Calculated properties

PBEsol run on In4AlP4Sb (Imm2), +1.5% biaxial strain in the (001) plane finished: theoretical lowest direct bandgap = 0.282 eV
HISS+SOC run on BiAsS3 (R3m, No. 160) finished: theoretical lowest direct bandgap = 1.323 eV
HSE06 run on Ca3Mg2Cu2P4 (P-3m1, No. 164) finished: theoretical lowest direct bandgap = 2.031 eV, median optical transition energy E_med = 4.536 eV
HSE06 run on cobalt phosphosulfide (CoPS) (P21/c, No. 14) finished: theoretical lowest direct bandgap = 1.805 eV
HSE06 run on titanium oxyfluoride (TiOF2) (Cmmm, No. 65), on the lattice of NbOF2 finished: theoretical lowest direct bandgap = 3.217 eV
r²SCAN+D3(BJ) run on C6H8I4Hg2N2 (P-1, No. 2), at 8 GPa finished: theoretical lowest direct bandgap = 1.642 eV
PBEsol run on B4PAsSb2 (Amm2, No. 38) finished: theoretical lowest direct bandgap = 0.679 eV
HSE06 run on LiAg2TaSe4 (P-42m, No. 111) finished: theoretical lowest direct bandgap = 2.545 eV, hole conductivity effective mass (directional harmonic mean) = 0.699 m_0
HSE06 run on Zn8S5Se2Te (P3m1), +1.5% biaxial strain in the (0001) plane finished: theoretical lowest direct bandgap = 1.249 eV, median optical transition energy E_med = 6.657 eV
HSE06 run on Lu2SSe2 (Immm), +2% uniaxial strain along [001] finished: theoretical lowest direct bandgap = 2.288 eV
PBEsol run on InSiO3 (P-31m, No. 162), -3% uniaxial strain along [1-100], other dimensions held finished: theoretical lowest direct bandgap = 2.305 eV
M11 run on Cd3Mg3S2Se4 (P3m1, No. 156) finished: theoretical lowest direct bandgap = 6.776 eV
CAM-B3LYP run on CsMg4SbAs2 (P4/mmm, No. 123) finished: theoretical lowest direct bandgap = 4.223 eV
GW (G₀W₀@r²SCAN) run on LiAg2PSe4 (I-4) finished: theoretical lowest direct bandgap = 2.234 eV
r2SCAN run on NaCaTlGe (F-43m, No. 216), on the lattice of NaCaTlSn (remark: doubtful: the gap is so narrow that the bands may be crossed or inverted) finished: theoretical lowest direct bandgap = 0.189 eV
sX-LDA run on CaY2O4 (Fd-3m, No. 227) finished: theoretical lowest direct bandgap = 5.572 eV
r²SCANh run on Ag2HfWO6 (R3, No. 146) finished: theoretical lowest direct bandgap = 3.340 eV, median optical transition energy E_med = 7.803 eV
PBEsol0 run on 6H-zinc sulfide finished: theoretical lowest direct bandgap = 3.857 eV [experiment: band gap 3.84 eV (6H)]
GW (G₀W₀@r²SCAN) run on C12H6N2O2S2 (P21/c, No. 14) finished: theoretical lowest direct bandgap = 2.538 eV
r²SCAN+SOC run on CsKBa2Sb2 (P-6m2, No. 187) finished: theoretical lowest direct bandgap = 1.033 eV
HSE06 run on strontium zirconium selenide (SrZrSe3) (Pnma, No. 62), -0.5% uniaxial strain along [001] finished: theoretical lowest direct bandgap = 0.913 eV
GW (G₀W₀@HSE06) run on Mg2CdZnTe4 (Cm) finished: theoretical lowest direct bandgap = 2.932 eV
PBEsol run on CuAgSbO3 (Pc, No. 7) finished: theoretical lowest direct bandgap = 1.175 eV
B3LYP run on BeZnHgSe3 (Cm, No. 8) finished: theoretical lowest direct bandgap = 2.112 eV